NaGdS2 (R-3m)
functional: r²SCAN+rVV10
density: 4.45 g/cm³
energy above competing phases: -118 meV/atom
cohesive energy: 5.00 eV/atom